DFT results

With HSE06-D3//r2SCAN+rVV10, we obtain for XeF2 adsorbed on bare β-Si3N4(0001) (coverage 0.67 per nm², reacted: split into Xe (on Si) and 2 × F (on Si), 2 Xe-F bonds opened) (remark: not checked against measurements; the surface is metastable, as it has a lower form) a ΔE$_{ads}$, reactive, from the gas phase (exothermic < 0) of -7.62 eV.

Calculations on aqueous complex formation ([Ge(H$_2$O)$_4$]^2+ + H$_3$SiO$_4$^- = [Ge(H$_3$SiO$_4$)(H$_2$O)$_3$]^+ + H$_2$O) (ligand, in any protonation state: silicate) with LC-ωPBE-D3(BJ)/SMD//B3LYP-D4 with no outer waters (remark: the same calculation in ωB97M-V/SMD missed its lab check; the method's mean absolute error on like measurements is 10.4 log units) yield a log10 of the complex formation constant at 25 °C of 24.6.

Calculations on hydrated F⁻ and NH$_4$⁺ cleaving the Ge-Ge bond of Ge(GeH$_3$)$_3$-GeH$_3$, a cluster model of Ge (reactants plus 3 explicit H2O, preformed etchant complex conc. 1 M, direct non-adduct route) with ωB97M-V/SMD//B3LYP-D4 (remark: this method missed its lab check; the change with temperature is unreliable; ωB97M-V's barriers for Ge and SiGe are far above those from measured etch rates) yield a maximum Gibbs energy rise from the reactants or any minimum to a later transition state at 80 °C of 177.6 kJ/mol and a log10 of the Eyring rate constant per bond (s⁻¹) at 80 °C and 1 M preassociated etchant of -13.4.

Calculations on a Ga atom (neighbours O at 1.87, 1.87, 1.88 and 1.91 Å; nearest metal Ga at 3.06 Å; 4.56 Å from the defect) at an O vacancy holding one H (charge 0; as H on metal; the missing O was bonded to 2 Ga and 1 Zn; nearest metals Ga at 1.8 Å, Zn at 2.0 Å, Ga at 2.2 Å, Ga at 2.6 Å and Ga at 2.8 Å) in amorphous gallium-zinc oxide (5:1 Ga:Zn) with HSE06 on r2SCAN geometries (remark: not checked against measurements; a learned potential made the glass; it may ionize in a larger cell; this method's Ga and In couplings were 30 to 70% too small in two measured radicals; the isotropic part lacks core polarization; this form is never the stable one in HSE06) yield an A$_{iso}$(⁶⁹Ga) of 206 MHz, a smallest-magnitude ⁶⁹Ga A-tensor principal value of 200 MHz, a gallium-69 principal hyperfine parameter A of intermediate magnitude of 201 MHz and a principal value of A(⁶⁹Ga) with the largest magnitude of 217 MHz.

Calculations on a Ga dangling bond back-bonded to three N atoms near the Al$_2$O$_3$/Al$_{0.25}$Ga$_{0.75}$N(0001) interface (0.9 Å into the Al0.25Ga0.75N from interface 1, the Ga face, (0001), of Al0.25Ga0.75N against Al2O3, total charge 0, reaction: among the atoms of Ga-F + H2O, a step that breaks Ga-F, O-Al, Al-F and O-H and forms O-H, Al-O and Al-F) with HISS (remark: one path at one site in one model; the reactants have a lower arrangement; not checked against measurements) yield a ΔE$_{rxn}$ of -0.31 eV.

Calculations on an O atom (neighbours Zn at 1.94 Å (which has 4 O), Zn at 1.96 Å (4 O), Zn at 1.99 Å (4 O), Zn at 2.00 Å (4 O)) in amorphous phase of In-Ga-Zn-O with 5:1:6 cation stoichiometry (pristine, quenched model 6, 1 eV broadening, energies calibrated against the measured ZnO peak) with r2SCAN with a full core hole (remark: such values missed their lab check; a learned potential made the glass) yield a photon energy at which the O K-edge absorption cross section first reaches 0.25 Mb of 532.23 eV, a centroid energy of the O K-edge absorption spectrum between 528 and 548 eV of 538.53 eV, an O K-edge NEXAFS peak position (1st of 3) of 534.9 eV, an O K-edge absorption peak energy (2nd of 3 peaks) of 537.2 eV and an O K-edge absorption peak energy (3rd of 3 peaks) of 541.5 eV.

With RPBE ΔSCF on r2SCAN+rVV10 geometries, we obtain for a surface N atom (bonded to H and 3 Ti, and to B of the adsorbate; donating an H bond to N; 0.4 Å above the adsorbate-free surface's top heavy atom) beside intact adsorbed BCl3 on TiN(111), with a full layer of NH in the places of the next N (coverage 1.08 per nm²) (remark: its lab check passed, but had no case like this; an idealized termination) a N 1s binding energy (referenced to the Fermi level, calibrated to one measured line) of 397.43 eV and a XPS chemical shift of N 1s from the substrate component of 0.22 eV.

Calculations on interstitial Zn near the interface of amorphous SiO2 on amorphous InGaZnO4 (model 2) (0.7 Å into the amorphous SiO2 from interface 1, bonded to 4 O at charge +2, bonded to 4 O at charge 0) with HISS (remark: one site in one model; includes a wider rearrangement of the stack; not converged with the cell's size; the same calculation in HSE06 missed its lab check) yield an effective electron correlation energy, U_eff, of the defect in charge state +1 of -0.94 eV.

With r2SCAN meta-GGA, we obtain for an O atom (bonded to 1 In and 3 Zn at 1.93 to 2.21 Å) in amorphous indium-zinc oxide (1:2 In:Zn) (non-defective cell, melt-quench realization 5) (remark: such values missed their lab check; a learned potential made the glass; the sign means little, as η is near 1) a ¹⁷O QCC (C_Q) of 2.08 MHz and a quadrupolar asymmetry parameter η$_Q$ of 0.99.

Calculations on a Zn atom (bonded to 4 O; 3.82 Å from the defect) at an O vacancy with one H 2.3 Å away (charge -1; as H on metal; the missing O was bonded to 1 In and 3 Zn; the metals nearest to the vacant site are In at 1.9 Å, Zn at 2.0 Å, Zn at 2.2 Å, Zn at 2.2 Å and In at 3.0 Å) in amorphous In-Zn oxide (In:Zn = 1:1) with LAK on r2SCAN geometries (remark: such values missed their lab check; a learned potential made the glass; it may ionize in a larger cell; metals trap two of the electrons, and in HSE06 such forms are almost never as stable as charge +1) yield a ⁶⁷Zn quadrupolar coupling constant C_Q of -31.4 MHz.

Calculations on the ligand redistribution between BHBr$_2$ and BH$_3$ in the gas phase, giving 2 BH$_2$Br with PBE0-D3(BJ)//ωB97X-D3(BJ) (remark: not checked against measurements) yield an enthalpy change from reactants to products at 298 K of -12.6 kJ/mol.

Calculations on a Ga vacancy near the Al$_2$SiO$_5$/GaN(0001) interface (0.8 Å deep in GaN from interface 1, the Ga-polar (0001) face of GaN in contact with Al$_2$SiO$_5$, coordinated by 3 N and 1 O) with TASK (remark: one site in one model; the defect moves or rebonds away from this site; includes a wider rearrangement of the stack; not converged with the cell's size; the same calculation in HSE06 missed its lab check) yield an E$_t$ − E$_v$ (+3/+1), GaN of 1.02 eV.

Calculations on a Zn-site vacancy (VZn) in zinc-blende ZnTe (charge-state-specific ground-state geometry) with r2SCAN meta-GGA (remark: not checked against measurements) yield an isotropic elastic dipole in charge state -2 with the Fermi level at the VBM (positive for lattice expansion) of -5.3 eV.

Calculations on a Li–N defect pair (LiZn–NSe) in sphalerite zinc selenide (charge -1, C3v symmetry, local vibrational mode: the highest of 3, 2-fold degenerate) with r2SCAN meta-GGA (remark: the cell may be too small) yield a harmonic frequency ω of 526 cm⁻¹, a harmonic vibrational frequency (64-site supercell, single k-point) of 529 cm⁻¹ and a harmonic frequency ω with nitrogen-15 substituted for the defect's nitrogen-14 atom of 509 cm⁻¹.

With PBE0-D3(BJ)//ωB97X-D3(BJ), we obtain for the gas-phase dissociative ionization e⁻ + Ni(OH)(hfac) → Ni(hfac)⁺ + OH + 2 e⁻ (hfac: hexafluoroacetylacetonato) (remark: not checked against measurements) a 0 K thermochemical threshold energy of 11.60 eV.

Calculations on an In atom (neighbours O at 2.13, 2.15, 2.18, 2.36 and 2.41 Å; H at 1.84 Å; nearest metal In at 3.00 Å; 1.84 Å from the defect) at an O vacancy holding one H (charge -1; as H on metal; the missing O was bonded to 3 In; nearest metals In at 1.8 Å, In at 2.2 Å, In at 2.2 Å, In at 2.9 Å and In at 3.6 Å) in amorphous In-Ga-Zn oxide (In:Ga:Zn = 10:1:1) with HSE06 ΔSCF on r2SCAN geometries (remark: not checked against measurements; a learned potential made the glass; it may ionize in a larger cell; metals trap two of the electrons, and in HSE06 such forms are almost never as stable as charge +1; without the cell's charged background, about 0.2 eV higher per unit of positive charge) yield a ΔE$_B$(In 3d) with respect to the pristine-film In average of 0.02 eV.